At the r2SCAN+rVV10 level, Li₄AsH (space group Cmc2₁) shows a total magnetic moment per atom of 0.00 Bohr magnetons per atom.